1. Tl2AsPF8 [C2]: SCAN+rVV10 calculated band gap 4.1 eV
2. ScIrSi3 [I4mm], lattice parameters set to YIrSi3 values: DFT-HSE06 (remark: without LO-TO splitting) highest zone-center phonon 435 cm⁻¹
3. Pb2Ca2IBr7 [Cm]: rVV10 hole mass (harmonic mean over directions) 0.703 m_e, shear modulus (Hill average) 7.97 GPa, Young's modulus (Hill average) 20.65 GPa, Poisson's ratio (Hill average) 0.295
4. ordered Si0.5Ge0.5 [Fmmm], P = 2 GPa: MS2 volume 22 Å³ per atom
5. VZrCrRu [P4mm]: DFT-PBEsol formation energy -0.1 eV per atom
6. YTi2Ge2 [I4/mmm]: PET-OMat-S (machine-learned potential) shear modulus (Hill average) 48.14 GPa, Young's modulus (Hill average) 123.6 GPa, elastic constant C11 131.3 GPa, elastic constant C12 66.16 GPa, elastic constant C13 72.13 GPa, elastic constant C33 190.2 GPa
7. MoC [P21/m]: DFT-PBEsol lattice constant a 3.008 Å, lattice constant b 2.974 Å, lattice constant c 5.067 Å, density 8.297 g/cm³, mean distance to the nearest neighbour 2.120 Å, mean distance from Mo to its 5 nearest neighbours 2.125 Å; vs experiment: MoC (hexagonal): density = 8.78 g/cm³
8. ordered Ti0.5Zr0.5TaSi [I4mm]: PBEsol+DMFT largest lasting moment of a d shell in the paramagnet 0.074 μB, largest instantaneous moment of a d shell 1.612 μB, mass enhancement of the quasiparticles 1.052